Simulation summary

ωB97M-V/SMD//B3LYP-D4 with no outer waters predicts that the reaction [Cd(H2O)7]²⁺ + C6H4N3⁻ ⇌ [Cd(C6H4N3)(H2O)5]⁺ + 2 H2O in aqueous solution (ligand, in any protonation state: benzotriazole) (remark: this method missed its lab check; the method's mean absolute error on like measurements is 8.1 log units) has a log10 of the binding constant at 25 °C of 7.9 and a standard Gibbs energy of reaction at 25 °C of -45.4 kJ/mol.